Calculated properties

r2SCAN with half a core hole gives an O atom (of a hydroxyl; neighbours In at 2.07 Å (which has 5 O), In at 2.16 Å (6 O); H at 0.999 Å; 1.0 Å from the defect) at interstitial H (charge +1; as a hydroxyl; nearest metals In at 2.7 Å, In at 2.8 Å, In at 2.9 Å, In at 3.0 Å and In at 3.1 Å) in amorphous In-Ga-Zn oxide (In:Ga:Zn = 4:1:1) (1 eV broadening, energy scale calibrated to ZnO's measured peak) (remark: such values missed their lab check; a learned potential made the glass; includes a lasting rearrangement of the glass) a photon energy at which the O K-edge absorption cross section first reaches 0.25 Mb of 533.26 eV, a center of gravity of the O K-edge absorption from 528 to 548 eV of 539.92 eV, an O K-edge XANES peak energy (peak 1 of 3) of 534.8 eV, an O K-edge NEXAFS peak energy (2nd peak out of 3) of 537.8 eV and an O K-edge photoabsorption peak location (no. 3 of 3) of 540.7 eV.

r2SCAN+rVV10 gives a Si dangling bond (backed by three Si, a centre of the Pb family) near the interface of SiO$_2$ layer on Si$_{0.75}$Ge$_{0.25}$(110) strained to match silicon in-plane (0.9 Å into the Si0.75Ge0.25 from interface 1, total charge 0, reaction: Si• + H2 → Si-H + H) (remark: one path at one site in one model; the released atom ends up bonded, not free; the reactants have a lower arrangement; the same calculation in HSE06 missed its lab check) an IS energy referenced to the separated reactants, neutral dangling bond and gas-phase H$_2$ of 0.14 eV.

r²SCAN gives a vacancy of N in beta-Si3N4 in P63/m (on the N site with 3 Si neighbours at a mean 1.73 Å, net spin 0 μB at charge +1 and 1 μB at charge 0) (remark: such energies were too low in their lab check) a photon energy of vertical emission on electron capture at charge +1, if radiative of 1.68 eV, a Franck-Condon photoionization energy for electron release from charge 0 of 3.75 eV, a vertical emission energy for radiative capture of a hole by the defect in charge state 0 of 1.23 eV and an E$_{abs}$ for hole photoemission to the valence band from q = +1 (vertical) of 3.31 eV.

RPBE//rev-vdW-DF2 gives the reaction cyclo[CCCH2CH2CCCH2CH]* → cyclo[CCCH2CHCCCHCH2]* + H* on Ir(211) an E$_a$ from the adsorbed reactant of 0.91 eV.

CCSD(T)//ωB97X-D3(BJ) gives dissociative ionization of gaseous CaS by electron impact to form Ca⁺ + S + 2 e⁻ (remark: not checked against measurements) a 0 K thermochemical threshold energy of 9.29 eV.

r²SCAN predicts that a Ga atom (with a share of the trapped electrons; neighbours O at 1.83, 1.86 and 1.92 Å; nearest metal Ga at 2.40 Å; 1.61 Å from the defect) at an O vacancy holding one H (charge -1; as H on metal; the missing O was bonded to 3 Ga; nearest metals Ga at 1.6 Å, Ga at 1.8 Å, Ga at 2.1 Å, Ga at 3.4 Å and Ga at 3.6 Å) in amorphous phase of In-Ga-Zn-O with 1:3:2 cation stoichiometry (remark: a learned potential made the glass; metals trap two of the electrons, and in HSE06 such forms are almost never as stable as charge +1) has an additional s electron count in the atom's sphere compared with its defect-free value of 0.09.

PBE0-D3(BJ)/SMD//B3LYP-D4 with no outer waters predicts that the aqueous conversion of [Ca(HO2)(H2O)6]⁺ (distorted dodecahedral, singlet, ligand bound by 1 O and 1 OH, protonated at coordinated O) to [Ca(HO2)(H2O)5]⁺ (pentagonal bipyramidal, singlet, ligand bound by 1 O and 1 OH, protonated at coordinated O) (balanced by liquid water; ligand, in any protonation state: peroxide) (remark: not checked against measurements) has a change in standard Gibbs free energy at 25 °C of -9.4 kJ mol⁻¹.

r2SCAN+rVV10 gives an unsupported 6-cation-layer slab model of the brookite TiO$_2$ (001) surface (Miller indices referred to a 9.2 × 5.4 × 5.1 Å cell, 2 NH$_3$ adsorbed per 50 Å² surface cell on each side) (remark: not checked against measurements; sensitive to the arrangement of H; the k-mesh can miss a band edge) a mean ionization potential (IP) of the top and bottom surfaces of 6.20 eV, an E$_{ea}$ averaged over the two sides of 3.42 eV and a calculated E$_{gap}$ (counting any surface states) of 2.8 eV.

r²SCAN predicts that an H atom (of a hydroxyl; nearest O at 0.962 and 2.98 Å; its O has Zn at 2.05 Å (which has 4 O), In at 2.16 Å (5 O)) at interstitial H (charge -1; as a hydroxyl; nearest metals Zn at 2.7 Å, In at 2.8 Å, Ga at 2.8 Å, In at 3.0 Å and Zn at 3.1 Å) in low-density amorphous InGaZnO$_4$ (5.24 g/cm³) (remark: such values missed their lab check, which had only other elements; a learned potential made the glass; metals trap two of the electrons, and in HSE06 such forms are almost never as stable as charge +1; includes a lasting rearrangement of the glass) has an electric quadrupole coupling constant C_Q of the ²H nucleus of 0.317 MHz and an EFG asymmetry parameter η of 0.04.

r2SCAN+rVV10 gives the reaction Si-O + HF → Si-F + H-O of one molecule with one Si-O bond in low-density non-crystalline SiO$_2$ (encounter complex before reaction at one typical 1.62 Å bond, first shell of attacked Si: 4 O, of departing O: 2 Si, angle at O 125°) (remark: the glass is a bond-switching model) a Bader charge on Si at the site of attack of 3.26 e, a leaving O Bader charge of -1.63 e, a Bader charge of the fluorine from the molecule of -0.81 e and an AIM charge on the hydrogen atom being transferred of 0.76 e.

PBEsol predicts that rutile TiO2 with 2 La for Ti and 1 O vacancy in 12 formula units (lowest arrangement found, stress-free, space group P1, the ideal rutile cell's axes a ≤ b) (remark: not checked against measurements; the rutile cell is probably only metastable; the rutile cell is partly reconstructed; the rutile cell can't hold a distortion that may lower it) has an a-axis lattice constant of 4.502 angstrom, a lattice constant b of 4.710 angstrom, a lattice parameter c of 3.227 angstrom, a V per formula unit of 34.01 Å³ and a maximum deviation of the cell angles from 90° of 4.9 deg.

harmonic transition-state theory on r2SCAN+rVV10//rev-vdW-DF2 predicts that the reaction CH4* → CH3* + H* on Ru(10-15) (remark: the same calculation in rev-vdW-DF2 missed its lab check on barriers) has a log10 k$_{fwd}$ (s⁻¹) at 200 °C of 7.6, a log10 k$_{fwd}$ (s⁻¹) at 300 °C of 8.4, a log10 k$_{fwd}$ (s⁻¹) at 400 °C of 8.9, a lg(k$_{rev}$/s⁻¹) at 300 °C, site-normalised, unit coverages of 3.5 and a log10 of the fraction of gas-phase collisions with the surface that lead to reaction at 300 °C of -1.7.